Calculated properties

With r²SCAN+rVV10, we obtain for Cu3TeI [P-3m1] an atomic volume of 22.0 A^3/atom.
With r²SCAN+rVV10, we obtain for AcCl3 [P6_3/m] a formation energy from the elements of -2.96 eV per atom.
Calculations on CsRbCoH5 [Amm2] with r²SCAN yield a magnetization M of 0.00 Bohr magnetons per atom.
Calculations on ZrGe [Fm-3m] with GGA-PBEsol yield a density of 6.87 g/cm3 and a N(EF) of 0.23 per eV per atom.
With r²SCAN+rVV10, we obtain for KYZnTe3 [Cmcm] a density of 4.92 g/cm3, an energy relative to the most stable decomposition products of 15 meV/atom and a cohesive energy per atom of 3.68 eV per atom.
With phonons alone in r²SCAN, at 300 K, we obtain for CeNiAl [P-62m] an electron λ_mfp (300 K, r2SCAN) of 4.2 nm.
Calculations on BaGa3Ge [I4mm] (wavelength: 200, thickness: 10) with r²SCAN, from the optical spectrum yield a free-carrier plasma energy of 4.66 eV.
With r²SCAN+rVV10, we obtain for NaPO3 [P2_1] a calculated energy band gap of 5.87 eV.
Calculations on BaZnO2 [P3_121] with r²SCAN yield a DOS effective mass of electrons mde of 0.40 m0, a minimum directional electron effective mass of 0.38 m0, a maximum directional electron effective mass of 0.42 m0, a CB to CB+1 separation ΔE at the CBM k-point of 1.59 eV, a density of states effective mass of holes mdh of 4.77 m0 and a minimum eigenvalue of the hole effective-mass tensor of 3.85 m0.
Calculations on Cs3VSe4 [I-43m] with a relaxation time of 10 fs in r²SCAN with spin-orbit coupling yield a maximum n-type power factor at 600 K (τ = 10 fs) of 17.8 μW/(cm K²) and a (S²σ)_max for hole doping (CRTA, τ = 10 fs, T = 600 K) of 13.2 μW/(cm K²).
With r²SCAN+rVV10, we obtain for PbGa2Te4 [I-4] an atomic volume of 33.3 A^3/atom.
Calculations on ScSe [P6_3/mmc] with r²SCAN yield a formation energy from the elements of -1.81 eV per atom.
Calculations on α-LiAlO2 with r²SCAN yield a TD-DFT reflectivity R at λ = 58.4 nm of 32.2 %, a TD-DFT reflectivity R at λ = 30.4 nm of 1.1 %, an attenuation length at a wavelength of 58.4 nm from time-dependent DFT of 4.6 nm and an attenuation length at a wavelength of 30.4 nm from time-dependent DFT of 21.5 nm.
With r²SCAN, we obtain for Li9Ag3Sb4 [P-43m] a density of 5.05 g/cm3, an energy relative to the most stable decomposition products of 3 meV/atom and a cohesive energy per atom of 2.62 eV per atom.
With r²SCAN+rVV10, we obtain for CoHf2Te2 [P6_3/mmc] a maximum local magnetic moment of 1.11 μB, a saturation magnetization of 0.01 T, an absolute DOS spin polarization at EF of 47 % and a ferromagnetic stabilization energy relative to the lowest competing magnetic order of 5 meV per magnetic atom.
With r²SCAN+rVV10, we obtain for Tl2Sn2Te3 [C2/m] a magnetization M of 0.00 Bohr magnetons per atom.